| Crystal | Case | Functional | Remark | ¹⁷O quadrupole coupling constant (C_Q) [MHz] |
|---|---|---|---|---|
| melt-quenched amorphous InGaZnO$_{4}$ (quench rate 270 K/ps) | O atom (bonded to 1 In and 2 Ga; 2.52 Å from the defect) at an O vacancy holding one H (charge +1; as H on metal; the missing O was bonded to 2 In and 2 Zn; nearest metals Zn at 1.8 Å, Zn at 1.8 Å, In at 2.6 Å, In at 2.7 Å and Ga at 2.8 Å) | HSE06 on r2SCAN geometries | such values missed their lab check; a learned potential made the glass | 4.95 |